Calculated properties

| crystal | space group | method | result | observed |
|---|---|---|---|---|
| O6WZn3 | R-3 | hybrid DFT (HSE06) | electronic permittivity 4.58; lowest optical vibration at Γ -78 cm⁻¹; highest vibration at Γ, with the longitudinal shift 875 cm⁻¹ | - |
| CaZn(SCN)4 | C2 | DFT (r2SCAN) | electronic permittivity 3.19; lowest optical vibration at Γ 50 cm⁻¹; highest vibration at Γ, with the longitudinal shift 2212 cm⁻¹ | - |
| CsO6TaW | Cm | DFT (r2SCAN) | electronic permittivity 4.16; lowest optical vibration 57 cm⁻¹; highest vibration at Γ, with the longitudinal shift 1013 cm⁻¹; width of negative permittivity between 770 and 1250 cm⁻¹ 47 cm⁻¹ | - |
| cubic perovskite CsF3Mg | - | hybrid DFT (HSE06) | electronic permittivity 2.32; lowest optical vibration at Γ 149 cm⁻¹; highest vibration at Γ, with the longitudinal shift 427 cm⁻¹ | - |
| CsLiPbS2 | I-4m2 | DFT (r2SCAN) | electronic permittivity 5.05; lowest optical vibration -81 cm⁻¹; highest vibration at Γ, with the longitudinal shift 293 cm⁻¹ | - |
| AlCaLiN2 | P21/c | DFT (r2SCAN) | electronic permittivity 4.82; lowest optical vibration at Γ 136 cm⁻¹; highest vibration at Γ, with the longitudinal shift 773 cm⁻¹ | - |
| BaZnF4 | Cmc21 | DFT (r2SCAN) | electronic permittivity 2.41; lowest optical vibration at Γ 53 cm⁻¹; highest vibration at Γ, with the longitudinal shift 499 cm⁻¹ | - |
| F5K | Imm2 | DFT (r2SCAN) | electronic permittivity 2.50 | - |
| ordered K1.5Na0.5AuP | Pm | DFT (r2SCAN) | electronic permittivity 7.04 | - |
| BiClTe | P63mc | DFT (r2SCAN) | electronic permittivity 8.16 | - |
| PbS | Cmcm | DFT (r2SCAN) | electronic permittivity 12.10 | PbS (phase not stated): electronic permittivity 17.2 (optical frequency) |
| Bi4O13Re2 | P-1 | DFT (r2SCAN) | electronic permittivity 4.52 | - |
| CsMoNbO6 | P41 | DFT (r2SCAN) | electronic permittivity 4.62; lowest optical vibration at Γ 32 cm⁻¹; highest vibration at Γ, with the longitudinal shift 930 cm⁻¹; mean frequency of the polar vibrations 51 cm⁻¹ | - |
| Ba2SmTaO6 | Pn-3 | DFT (r2SCAN) | electronic permittivity 4.30; lowest optical vibration at Γ -71 cm⁻¹; highest vibration at Γ, with the longitudinal shift 818 cm⁻¹ | - |
| AgAsS2 | Cmc21 | DFT (r2SCAN) | electronic permittivity 10.25 | - |
| CsLiCaS2 | I-4m2 | DFT (r2SCAN) | electronic permittivity 3.43; lowest optical vibration 37 cm⁻¹; highest vibration at Γ, with the longitudinal shift 378 cm⁻¹; frequency of Li in step with its own copies 287 cm⁻¹ | - |